Simulation summary

orthorhombic Re4Mo3Al4NaO27 [No. 26] | DFT-r2SCAN | mass per unit volume 5.26 g/cm^3 | formation energy with respect to competing phases 69 meV atom⁻¹ | cohesive energy (E_coh) 5.79 eV/atom | DOS at EF 0.08 per eV per atom
hexagonal KCsAs [No. 194] | r2SCAN+rVV10 | mass per unit volume 3.67 g/cm^3 | formation energy with respect to competing phases 68 meV atom⁻¹ | cohesive energy (E_coh) 2.06 eV/atom
SrCa2Co3N3 [P42/mmc] | DFT-r2SCAN | mass per unit volume 4.59 g/cm^3 | formation energy with respect to competing phases 2 meV atom⁻¹ | cohesive energy (E_coh) 4.50 eV/atom
trigonal Fe2Ba4Li2KH15 [No. 164] | DFT-r2SCAN | mass per unit volume 4.08 g/cm^3 | formation energy with respect to competing phases 51 meV atom⁻¹ | cohesive energy (E_coh) 2.82 eV/atom
thiospinel CuTi2S4 [Fd-3m] | DFT-r2SCAN | mass per unit volume 3.84 g/cm^3 | formation energy with respect to competing phases -25 meV atom⁻¹ | cohesive energy (E_coh) 4.94 eV/atom | DOS at EF 0.46 per eV per atom
monoclinic Hf3RbCs2Ge3SbO16 [No. 9] | r2SCANh | mass per unit volume 4.53 g/cm^3 | formation energy with respect to competing phases 22 meV atom⁻¹
orthorhombic TiLa3O6 [No. 36] | r2SCAN+U | mass per unit volume 5.76 g/cm^3 | formation energy with respect to competing phases 75 meV atom⁻¹
trigonal Sc2SbBr2 [No. 164] | DFT-r2SCAN | mass per unit volume 4.45 g/cm^3 | formation energy with respect to competing phases 17 meV atom⁻¹ | cohesive energy (E_coh) 4.17 eV/atom | DOS at EF 0.39 per eV per atom
rhombohedral Al4AgNa11F24 [No. 146] | DFT-r2SCAN | mass per unit volume 3.22 g/cm^3 | formation energy with respect to competing phases 14 meV atom⁻¹ | cohesive energy (E_coh) 4.55 eV/atom
monoclinic Mg3Rb2Te4 [No. 6] | r2SCAN+rVV10 | mass per unit volume 3.90 g/cm^3 | formation energy with respect to competing phases 17 meV atom⁻¹ | cohesive energy (E_coh) 3.07 eV/atom
cubic RbTeO3 [No. 225] | DFT-r2SCAN | mass per unit volume 6.17 g/cm^3 | formation energy with respect to competing phases 138 meV atom⁻¹ | cohesive energy (E_coh) 3.58 eV/atom
hexagonal SnNb2B [No. 194] | DFT-PBEsol | mass per unit volume 8.16 g/cm^3 | formation energy with respect to competing phases 35 meV atom⁻¹ | DOS at EF 0.51 per eV per atom